Simulation summary

Crystal & Symmetry & Case & Method & Remark & Result & lab value \\
\hline
BiCdCsBr$_6$ & P312 & substitutional indium on the cadmium site (In$_\text{Cd}$), 1 of 6 replaced & HSE12 & - & calculated width of the largest electronic gap close to E$_F$ 2.108 eV; calculated E$_{LUMO}$ − E$_{HOMO}$ 1.293 eV; total magnetic moment per cell 1 μB; largest local spin magnetic moment μ$_{spin}$ 0.438 μB & - \\
MoAl$_2$Sr$_3$O$_9$ & P-3m1 & substitutional nitrogen on the oxygen site (N$_\text{O}$) (next to 1 Al and 1 Mo), N doping level: 11.1% & HSE06 & doubtful & calculated width of the largest electronic gap close to E$_F$ 2.591 eV; total magnetic moment per cell 0.333 μB; largest local spin magnetic moment μ$_{spin}$ 0.160 μB & - \\
antiferroelectric ZrPbO$_3$ & - & substitutional sulfur on the oxygen site (S$_\text{O}$) (site 5 of 5), 1 of 24 replaced & HSE06 & - & calculated width of the largest electronic gap close to E$_F$ 3.397 eV; calculated E$_{LUMO}$ − E$_{HOMO}$ 3.397 eV & - \\
CaCsN$_3$O$_6$ & R3 & - & r2SCANh & - & calculated width of the largest electronic gap close to E$_F$ 4.171 eV; calculated E$_{LUMO}$ − E$_{HOMO}$ 4.171 eV & - \\
ZnCu$_2$GeTe$_4$ & I-42m & - & HSE06 & doubtful & calculated width of the largest electronic gap close to E$_F$ 0.492 eV; calculated E$_{LUMO}$ − E$_{HOMO}$ 0.492 eV & - \\
CoTlB$_2$O$_6$ & R-3 & substitutional manganese on the cobalt site (Mn$_\text{Co}$), 1 of 4 replaced & r2SCAN+rVV10 & doubtful: the cells may be in different spin or electronic states, so their differences needn't come from the stated change & calculated width of the largest electronic gap close to E$_F$ 0.585 eV; calculated E$_{LUMO}$ − E$_{HOMO}$ 0.000 eV & - \\
AlInN$_2$ & R3m & - & HSE06 & - & calculated width of the largest electronic gap close to E$_F$ 1.628 eV; calculated E$_{LUMO}$ − E$_{HOMO}$ 1.628 eV & Al0.5In0.5N (alloy, wurtzite, P63mc): optical gap = 2.56 eV (film, sputtered on sapphire, degenerate n-type 10^20-10^21 cm-3, Burstein-Moss shifted) \\
davemaoite (CaSiO$_3$) & Pm-3m & substitutional beryllium on the silicon site (Be$_\text{Si}$), 1 of 7 replaced & r2SCAN & doubtful: the moment doesn't fit the electron count, so bands are partly filled on this k-mesh & calculated width of the largest electronic gap close to E$_F$ 5.460 eV; calculated E$_{LUMO}$ − E$_{HOMO}$ 0.000 eV & - \\